DFT results

## formation of Ru(CH2CHCH2)2(C2H5)I from Ru(CH2CHCH2)2 and CH3CH2I by gas-phase oxidative addition
ωB97X-D3(BJ) results
remark: the path may end in a higher isomer of the product
C···I separation in the product after cleavage of this bond: 4.36 Å
MBO of the broken C–I bond in the product: 0.03
r_Ru–C (new bond, product geometry): 2.06 Å
Mayer bond order (MBO) of the newly formed Ru–C bond in the product: 0.94
r_Ru–I (new bond, product geometry): 2.72 Å
Mayer bond order (MBO) of the newly formed Ru–I bond in the product: 0.83

## reactant complex of the gas-phase oxidative addition NbCp(CO)3 + CH3CH2I → Nb(C2H5)CpI(CO)3, singlet state
ωB97X-D3(BJ) results
length of the C–I bond that is cleaved in the reaction: 2.14 Å
Mayer bond order of the reaction's scissile C–I bond: 0.98
separation of the niobium and carbon atoms between which the reaction forms a bond: 4.01 Å
Mayer bond order of the Nb–C bond formed in the reaction: 0.00
separation of the niobium and iodine atoms between which the reaction forms a bond: 2.81 Å
Mayer bond order of the Nb–I bond formed in the reaction: 0.61

## gas-phase OA reaction Ir(hfac)(CO) + CH3CH2I ⟶ Ir(C2H5)(hfac)I(CO), hfac: hexafluoroacetylacetonate
ωB97X-D3(BJ) results
C···I separation in the product after cleavage of this bond: 3.44 Å
MBO of the broken C–I bond in the product: 0.04
r_Ir–C (new bond, product geometry): 2.06 Å
Mayer bond order (MBO) of the newly formed Ir–C bond in the product: 0.98
r_Ir–I (new bond, product geometry): 2.57 Å
Mayer bond order (MBO) of the newly formed Ir–I bond in the product: 0.95